## amorphous Co59B26Fe15
r²SCAN results
remark: a learned potential made the glass
specific mass: 8.01 g/cm^3